Simulation summary

crystal	system	method	remark	result
the aqueous cleavage of the Si-F bond of Si(SiH3)3-F (a cluster model of silicon after a halogen's etch) by OH⁻	4 further explicit waters, etchant at 1 mol/L, associative path	ωB97M-V/C-PCM//B3LYP-D4	this method missed its lab check; the change with temperature is unreliable	lg(k/s⁻¹) per bond from Eyring theory at 80 °C and c(etchant) = 1 mol/L 9.1
SiHCl3/Mo(111)	-	rev-vdW-DF2	this method missed its lab check on binding energies; some starts fell apart, so it may be short-lived	Gibbs adsorption energy within the harmonic approximation at 200 °C and 10 Pa 0.44 eV; Gibbs adsorption energy within the harmonic approximation at 300 °C and 10 Pa 0.67 eV; Gibbs adsorption energy within the harmonic approximation at 400 °C and 10 Pa 0.90 eV